When a Ni substitutional on Al in wurtzite aluminium nitride [P6_3mc, hexagonal] (charge -1, spin 1, about Cs symmetry, nucleus: Al with 4 N at 1.85 to 1.92 Å, 3.06 Å from the atom with the most spin) is calculated with PBEsol on HSE06 geometries (remark: the isotropic part lacks core polarization), the ²⁷Al isotropic hyperfine coupling constant is -2.67 MHz and the axial part b of the aluminum-27 hyperfine interaction (A∥ = A_iso + 2b) is 0.48 MHz.
When F on O's site next to Mg on Al's site in theta-Al2O3 [C2/m] (charge -1, spin 1/2, on the O site with 3 Al at a mean 1.83 Å and the Al site with 6 O at a mean 1.93 Å, about C1 symmetry, nucleus: Al with 4 O at 1.74 to 1.84 Å, 2.63 Å from the atom with the most spin) is calculated with r2SCAN on HSE06 geometries (remark: this charge is never the stable one; the isotropic part lacks core polarization), the ²⁷Al isotropic hyperfine coupling constant is 160 MHz and the axial part b of the aluminum-27 hyperfine interaction (A∥ = A_iso + 2b) is 13.4 MHz.